According to HSE06 on r2SCAN+rVV10 geometries, Pca2₁ Hf0.5Zr0.5O2 with 18.8% Ho on cation sites, compensated by vacancies on 4.69% of O sites (stress-free, one quasi-random Hf13Zr13Ho6O61 cell, uniform polarization reversal through the tetragonal structure) (remark: not checked against measurements; the polar phase is strongly distorted; a more distorted form of the stress-free polar phase is lower; the tetragonal structure is distorted; the reversed state isn't stable) has a barrier to reach the tetragonal phase of 6.2 meV per formula unit.
According to r2SCAN+rVV10, polar orthorhombic (Pca21) ZrO2 with Ga on 12.5% of the cation sites and compensating vacancies on 3.12% of the O sites ((111) film at 0% biaxial strain, one quasi-random Zr28Ga4O62 cell, uniform polarization reversal through the tetragonal structure) (remark: not checked against measurements; the polar phase is strongly distorted; the reversed state isn't stable) has a barrier to reach the tetragonal phase of 4.1 meV per formula unit.
At the HSE06 on r2SCAN+rVV10 geometries level, Pca2₁ Hf0.5Zr0.5O2 with 3.12% Ba on cation sites, compensated by vacancies on 1.56% of O sites ((111) film at +1% biaxial strain, one quasi-random Zr16Hf15BaO63 cell, uniform polarization reversal through the tetragonal structure) (remark: not checked against measurements; the reversed state isn't stable) shows a barrier to reach the tetragonal phase of 40.5 meV per formula unit.
At the r2SCAN+rVV10 level, Pca2₁ Hf0.5Zr0.5O2 with 12.5% Ga on cation sites, compensated by vacancies on 3.12% of O sites ((001) film at 0% biaxial strain, one quasi-random Hf14Zr14Ga4O62 cell, uniform polarization reversal through the tetragonal structure) (remark: not checked against measurements; the tetragonal structure is distorted; the reversed state isn't stable) shows a barrier to reach the tetragonal phase of 11.6 meV per formula unit.
At the HSE06 on r2SCAN+rVV10 geometries level, Pca2₁ Hf0.5Zr0.5O2 with 6.25% Ca on cation sites, compensated by vacancies on 3.12% of O sites ((001) film at -2% biaxial strain, one quasi-random Hf15Zr15Ca2O62 cell, uniform polarization reversal through the tetragonal structure) (remark: not checked against measurements; the tetragonal structure is distorted; the reversed state isn't stable) shows a barrier to reach the tetragonal phase of 33.2 meV per formula unit.